Computed values

Crystal & Symmetry & System & Functional & Remark & Result \\
\hline
CsCl-type PtHf & - & - & r²SCAN & - & average DOS within approximately ±0.4 eV of the Fermi level 0.773 states/eV per atom \\
rhodium iridium oxide (RhIr₃O₈) & Cmmm & under +1.12% shear between [001] and [010] & GGA-PBE & - & average DOS within approximately ±0.4 eV of the Fermi level 0.492 states/eV per atom; ΔE vs. the undeformed cell 0.446 meV atom⁻¹; shearing stress (τ) 1.177 GPa \\
Cr2WMoN4 & P3m1 & +2.4% biaxial strain in the (0001) plane & GGA-PBE & - & average DOS within approximately ±0.4 eV of the Fermi level 0.652 states/eV per atom; ΔE vs. the undeformed cell 20.93 meV atom⁻¹; half-trace of the in-plane stress tensor (compression negative) 15.06 GPa \\
Ti₃CN₂ & C2/m & - & optB88-vdW & - & average DOS within approximately ±0.4 eV of the Fermi level 0.366 states/eV per atom \\
Zr4TaNbMo2N8 & Fmm2 & +3% biaxial strain in the (001) plane & GGA-PBEsol & - & average DOS within approximately ±0.4 eV of the Fermi level 0.358 states/eV per atom; ΔE vs. the undeformed cell 34.82 meV atom⁻¹; half-trace of the in-plane stress tensor (compression negative) 16.52 GPa \\
niobium tungsten molybdenum selenide (NbWMo₂Se₈) & Pmm2 & - & r²SCAN & doubtful & average DOS within approximately ±0.4 eV of the Fermi level 0.266 states/eV per atom \\
In5Bi3 & I4/mcm & +1.5% uniaxial strain along [110], other dimensions held & GGA-PBE & - & average DOS within approximately ±0.4 eV of the Fermi level 0.546 states/eV per atom; ΔE vs. the undeformed cell 0.807 meV atom⁻¹; applied uniaxial stress (σ > 0 for tension) 0.807 GPa \\
Ni3O4 & Fd-3m & - & r²SCAN & - & average DOS within approximately ±0.4 eV of the Fermi level 0.601 states/eV per atom \\
tungsten tantalum oxide (WTa₃O₈) & Pmmm & +0.8% [100] uniaxial strain & GGA-PBE & - & average DOS within approximately ±0.4 eV of the Fermi level 0.450 states/eV per atom; ΔE vs. the undeformed cell 0.670 meV atom⁻¹; applied uniaxial stress (σ > 0 for tension) 2.256 GPa \\
NbSi₅C₆ & P3m1 & - & GGA-PBEsol & - & average DOS within approximately ±0.4 eV of the Fermi level 0.200 states/eV per atom \\
niobium tungsten oxide (NbWO₄) & P2₁/c & pressurized to 6 GPa & GGA-PBE & - & average DOS within approximately ±0.4 eV of the Fermi level 0.908 states/eV per atom \\
molybdenum rhenium sulfide (Mo₃ReS₈) & P-6m2 & (0001) in-plane biaxial strain of -2.4% & r2SCAN+D3(BJ) & - & average DOS within approximately ±0.4 eV of the Fermi level 0.228 states/eV per atom; ΔE vs. the undeformed cell 13.63 meV atom⁻¹; half-trace of the in-plane stress tensor (compression negative) -5.301 GPa \\
ruthenium cobalt nickel silicide (RuCoNi₂Si₈) & P2/m & (001) in-plane biaxial strain of -2% & GGA-PBEsol & - & average DOS within approximately ±0.4 eV of the Fermi level 0.250 states/eV per atom \\
palladium diselenide & Pa-3 & - & rVV10 & - & average DOS within approximately ±0.4 eV of the Fermi level 0.584 states/eV per atom \\
tungsten tin sulfide (WSnS₄) & Imma & - & DFT-LDA & - & average DOS within approximately ±0.4 eV of the Fermi level 0.384 states/eV per atom \\
Ni-Cu-In compound NiCuIn₂ & P2/m & in the NiAuIn₂ lattice & GGA-PBE & - & average DOS within approximately ±0.4 eV of the Fermi level 0.418 states/eV per atom \\
nickel sulphide & Fm-3m & +1.5% [111] uniaxial strain & GGA-PBE & doubtful & average DOS within approximately ±0.4 eV of the Fermi level 0.678 states/eV per atom \\
ruthenium tungsten niobium oxide (RuW₂NbO₈) & Cmmm & +3% [001] uniaxial strain & LAK & doubtful & average DOS within approximately ±0.4 eV of the Fermi level 0.331 states/eV per atom \\
chromium copper nitride (Cr₃CuN) & P-4m2 & in the Cr₃AgN lattice & DFT-LDA & - & average DOS within approximately ±0.4 eV of the Fermi level 0.845 states/eV per atom; maximum site-projected spin moment 2.510 μB \\
zirconium tungsten molybdenum nitride (ZrWMo₄N₆) & P3m1 & - & GGA-PBE & - & average DOS within approximately ±0.4 eV of the Fermi level 0.416 states/eV per atom \\
zirconium cobalt aluminum antimonide (Zr₆CoAlSb) & P-62m & - & GGA-PBEsol & - & average DOS within approximately ±0.4 eV of the Fermi level 0.926 states/eV per atom; energy difference ΔE with respect to the P-6 ordered configuration -3.175 meV atom⁻¹ \\
Co3Ni2Si10 & C2/m & +2% uniaxial strain along [010] & GGA-PBE & - & average DOS within approximately ±0.4 eV of the Fermi level 0.228 states/eV per atom; ΔE vs. the undeformed cell 3.232 meV atom⁻¹; applied uniaxial stress (σ > 0 for tension) 4.080 GPa \\
mercury cobalt oxide (HgCo₅O₆) & P3m1 & pressurized to 8 GPa & GGA-PBE & - & average DOS within approximately ±0.4 eV of the Fermi level 0.961 states/eV per atom; DOS spin polarization near EF -29.18 %; maximum site-projected spin moment 2.233 μB \\
tungsten molybdenum silicide (W₃MoSi₈) & Cmmm & (100) in-plane biaxial strain of +0.5% & r²SCAN & doubtful: the average over energy may be far from the value at the Fermi level itself, and can even change the other way & average DOS within approximately ±0.4 eV of the Fermi level 0.095 states/eV per atom \\
hafnium tungsten titanium oxide (HfWTi₂O₈) & P-4m2 & (110) in-plane biaxial strain of +1% & GGA-PBE & doubtful & average DOS within approximately ±0.4 eV of the Fermi level 0.440 states/eV per atom; DOS spin polarization near EF 44.51 % \\
Ta10Ge3Si3 & Fmm2 & +1% uniaxial strain along [100] & r²SCAN & - & average DOS within approximately ±0.4 eV of the Fermi level 0.350 states/eV per atom; ΔE vs. the undeformed cell 1.451 meV atom⁻¹; applied uniaxial stress (σ > 0 for tension) 2.962 GPa \\
hafnium niobium oxide (Hf₃Nb₂O₁₀) & I4/mmm & (001) in-plane biaxial strain of -1.2% & r2SCAN+rVV10 & doubtful: the average over energy may be far from the value at the Fermi level itself, and can even change the other way & average DOS within approximately ±0.4 eV of the Fermi level 0.545 states/eV per atom \\
platinum nickel silicide (PtNiSi₂) & Pmc2₁ & - & SCAN & doubtful: the average over energy may be far from the value at the Fermi level itself, and can even change the other way & average DOS within approximately ±0.4 eV of the Fermi level 0.276 states/eV per atom \\
tungsten molybdenum telluride (W₃MoTe₈) & Pm & +3% biaxial strain in (001), no Poisson relaxation & PBE+D3(BJ) & - & average DOS within approximately ±0.4 eV of the Fermi level 0.348 states/eV per atom; half-trace of the in-plane stress tensor (compression negative) 5.142 GPa \\
NbW2MoS8 & Pmm2 & -2% biaxial strain in the (010) plane & GFN1-xTB (tight binding) & - & average DOS within approximately ±0.4 eV of the Fermi level 0.287 states/eV per atom; ΔE vs. the undeformed cell 8.343 meV atom⁻¹; half-trace of the in-plane stress tensor (compression negative) -4.234 GPa \\
AuAg12In3 & Pmmm & -0.8% uniaxial strain along [010] & GGA-PBEsol & - & average DOS within approximately ±0.4 eV of the Fermi level 0.294 states/eV per atom; ΔE vs. the undeformed cell 0.341 meV atom⁻¹; applied uniaxial stress (σ > 0 for tension) -0.821 GPa \\
tantalum molybdenum nitride (TaMo₂N₃) & P-3m1 & - & PBE+SOC & - & average DOS within approximately ±0.4 eV of the Fermi level 0.432 states/eV per atom; energy difference ΔE with respect to the P-6m2 ordered configuration 1.029 meV atom⁻¹ \\